Simulation summary

compound & symmetry & theory & remark & result \\
\hline
AlAgCo$_2$ & Fmmm, orthorhombic & PBEsol & doubtful: it relaxed to a cell whose proportions differ from the given one's by over 8% & cell volume per atom 12.6 Å³ per atom \\
AgMo$_3$ & Immm, orthorhombic & optB88-vdW & - & calculated band-gap energy 0.00 eV \\
Cu$_3$V & Pm$\bar{3}$m, cubic & rSCAN & - & net magnetic moment μ 0.85 μB/atom \\
In3Ga2N5 & Imm2 & PBEsol & - & Debye temperature (elastic) 445.8 K \\
ordered BaMg$_{0.5}$Cd$_{1.5}$Ge$_2$ & C222, orthorhombic & r²SCAN & - & a-axis lattice constant 6.637 Å; lattice constant b 11.31 Å; cell length c 6.645 Å; calculated density 6.172 g/cc; mean NN distance 2.857 Å \\
Ag$_2$CuC$_3$N$_3$Se$_2$S & Cm, monoclinic & r²SCAN+D4 & doubtful: it includes the strain energy of another functional's geometry & mixing enthalpy with respect to Cm CuAg$_2$C$_3$N$_3$S$_3$ and Cm CuAg$_2$C$_3$N$_3$Se$_3$ 0.829 meV atom⁻¹ \\
ordered Hf$_{0.5}$Zr$_{0.5}$TaGe & I4mm, tetragonal & PBEsol & without LO-TO splitting & top zone-centre optical mode 243 1/cm \\
AlSc$_2$N$_3$ & P$\bar{3}$m1, trigonal & PBEsol & without LO-TO splitting & top zone-centre optical mode 698 1/cm \\